Computed values

At the r2SCAN+rVV10 level, Na(H3PO4)(HSO4) (P21) shows an exfoliation energy per unit area of 34.5 meV/Å², an E_exfol/atom of 42 meV per atom, an exfoliation energy without layer relaxation of 47.2 meV/Å², an IE (monolayer) of 7.42 eV and a single-layer electron affinity of 1.07 eV.
At the r2SCAN+rVV10 level, C7H7CoNO6 (C2/c) shows an exfoliation energy per unit area of 31.3 meV/Å², an E_exfol/atom of 83 meV per atom, an exfoliation energy without layer relaxation of 39.0 meV/Å² and an IE (monolayer) of 4.90 eV.
According to r2SCAN+rVV10, InCrTe3 (P21/m) has an exfoliation energy per unit area of 19.1 meV/Å², an E_exfol/atom of 57 meV per atom and an IE (monolayer) of 5.30 eV.
At the r2SCAN+rVV10 level, AgS4 (C2/m) shows an exfoliation energy per unit area of 18.4 meV/Å², an E_exfol/atom of 114 meV per atom, a Fermi-level DOS of the isolated layer of 0.18 per eV per atom, a single-layer work function Φ of 4.93 eV and a layer thickness d (between outermost atomic centres) of 1.60 Å.
At the r2SCAN+rVV10 level, SmBr3 (Cmcm) (remark: 4f levels left out) shows an exfoliation energy per unit area of 15.1 meV/Å², an E_exfol/atom of 69 meV per atom, an IE (monolayer) of 7.17 eV, a single-layer electron affinity of 3.76 eV and a layer thickness d (between outermost atomic centres) of 4.33 Å.
According to r2SCAN+rVV10, GeTaF7 (P21/m) has an exfoliation energy per unit area of 23.3 meV/Å², an E_exfol/atom of 61 meV per atom and an exfoliation energy without layer relaxation of 29.0 meV/Å².
According to r2SCAN+rVV10, InGaSnF6 (P3m1) has an exfoliation energy per unit area of 21.0 meV/Å², an E_exfol/atom of 66 meV per atom, an exfoliation energy without layer relaxation of 35.2 meV/Å² and an electrostatic potential step across the monolayer of 1.67 eV.
At the r2SCAN+rVV10 level, GaSF (P3m1) shows an exfoliation energy per unit area of 29.4 meV/Å², an E_exfol/atom of 112 meV per atom, an electrostatic potential step across the monolayer of 3.28 eV, a layer thickness d (between outermost atomic centres) of 2.71 Å and a monolayer strain on release from the crystal of -0.5 %.
According to r2SCAN+rVV10, Ge2Te3 (P-31m) has an exfoliation energy per unit area of 21.0 meV/Å², an E_exfol/atom of 87 meV per atom, an exfoliation energy from a more stable stacking of 22.0 meV/Å², a Fermi-level DOS of the isolated layer of 0.45 per eV per atom and a single-layer work function Φ of 5.11 eV.
At the r2SCAN+rVV10 level, GdBr2F (P63/mmc) shows an exfoliation energy per unit area of 12.7 meV/Å², an E_exfol/atom of 44 meV per atom, an IE (monolayer) of 7.89 eV and a single-layer electron affinity of 4.36 eV.
According to r2SCAN+rVV10, Sb2OS2 (P4/nmm) has an exfoliation energy per unit area of 31.6 meV/Å², an E_exfol/atom of 46 meV per atom and an IE (monolayer) of 4.55 eV.
At the r2SCAN+rVV10 level, La3P2 (P-3m1) shows an exfoliation energy per unit area of 73.9 meV/Å², an E_exfol/atom of 227 meV per atom, an exfoliation energy from a more stable stacking of 75.0 meV/Å², a Fermi-level DOS of the isolated layer of 0.82 per eV per atom and a single-layer work function Φ of 3.22 eV.
At the r2SCAN+rVV10 level, RhIrBr6 (C2) shows an exfoliation energy per unit area of 15.1 meV/Å², an E_exfol/atom of 65 meV per atom and an IE (monolayer) of 6.21 eV.
At the r2SCAN+rVV10 level, Ta2PdSe4S2 (C2/m) shows an exfoliation energy per unit area of 22.8 meV/Å², an E_exfol/atom of 80 meV per atom, a Fermi-level DOS of the isolated layer of 0.17 per eV per atom, a single-layer band overlap of 0.38 eV and a single-layer work function Φ of 5.36 eV.
At the r2SCAN+rVV10 level, ordered Hf0.5Zr0.5NI (Pmm2) shows an exfoliation energy per unit area of 15.8 meV/Å², an E_exfol/atom of 40 meV per atom, an electrostatic potential step across the monolayer of 0.07 eV and a layer thickness d (between outermost atomic centres) of 6.28 Å.
According to r2SCAN+rVV10, CoPt3O8 (R-3m) has an exfoliation energy per unit area of 25.6 meV/Å², an E_exfol/atom of 68 meV per atom and an exfoliation energy from a more stable stacking of 27.6 meV/Å².
At the r2SCAN+rVV10 level, C2H6O6P2Pu (P21/c) shows an exfoliation energy per unit area of 13.2 meV/Å², an E_exfol/atom of 19 meV per atom and an IE (monolayer) of 5.84 eV.
At the r2SCAN+rVV10 level, titanium tritelluride (P21/m) shows an exfoliation energy per unit area of 25.3 meV/Å², an E_exfol/atom of 70 meV per atom, a Fermi-level DOS of the isolated layer of 0.37 per eV per atom, a single-layer work function Φ of 4.89 eV and a layer thickness d (between outermost atomic centres) of 6.56 Å.
According to r2SCAN+rVV10, BaRhGa (P4/nmm) has an exfoliation energy per unit area of 31.2 meV/Å², an E_exfol/atom of 103 meV per atom, a single-layer work function Φ of 2.23 eV, a layer thickness d (between outermost atomic centres) of 4.96 Å and a monolayer strain on release from the crystal of -0.8 %.
According to r2SCAN+rVV10, barium nitride (P-3m1) has an exfoliation energy per unit area of 21.7 meV/Å², an E_exfol/atom of 59 meV per atom, a Fermi-level DOS of the isolated layer of 0.58 per eV per atom, a single-layer work function Φ of 2.21 eV and a net magnetic moment of the monolayer of 0.06 μB per formula unit.
At the r2SCAN+rVV10 level, vanadium ditelluride (C2/m) shows an exfoliation energy per unit area of 21.8 meV/Å², an E_exfol/atom of 87 meV per atom, a Fermi-level DOS of the isolated layer of 0.35 per eV per atom, a single-layer work function Φ of 5.01 eV and a net magnetic moment of the monolayer of 1.3 μB per formula unit.
At the r2SCAN+rVV10 level, FeNbSe2 (P21/c) shows an exfoliation energy per unit area of 21.8 meV/Å², an E_exfol/atom of 66 meV per atom, a Fermi-level DOS of the isolated layer of 0.18 per eV per atom, a single-layer band overlap of 0.12 eV and a single-layer work function Φ of 4.74 eV.
According to r2SCAN+rVV10, Pd2RhSe6 (C2/m) has an exfoliation energy per unit area of 29.5 meV/Å², an E_exfol/atom of 117 meV per atom, an exfoliation energy from a more stable stacking of 41.2 meV/Å², a Fermi-level DOS of the isolated layer of 0.55 per eV per atom and a single-layer work function Φ of 5.73 eV.
According to r2SCAN+rVV10, Pt2SbTe (R3m) has an exfoliation energy per unit area of 52.5 meV/Å², an E_exfol/atom of 178 meV per atom, a Fermi-level DOS of the isolated layer of 0.44 per eV per atom, an electrostatic potential step across the monolayer of 0.18 eV and a layer thickness d (between outermost atomic centres) of 3.88 Å.